InSi₂P [Pmn2₁] by r2SCANh -> formation energy -0.16 eV per atom
SrGe2 [I41/amd] by r2SCAN meta-GGA -> formation energy -0.53 eV per atom
Ag3Ge [Pmmn] by r2SCAN meta-GGA -> formation energy 0.13 eV per atom
TiMoRe₂ [Fm-3m] by r2SCAN meta-GGA -> formation energy -0.34 eV per atom
SnTa₂TeO₁₀ [P1] by r2SCAN meta-GGA -> formation energy -2.19 eV per atom
La₆AgIn₃Te₂Se₁₂ [P3] by r2SCANh -> formation energy -1.67 eV per atom
Cs₂SiO₂F₂ [Pnma] by r2SCAN meta-GGA -> formation energy -2.85 eV per atom
SrScCrO₄ [Pnma] by r2SCAN meta-GGA -> formation energy -3.13 eV per atom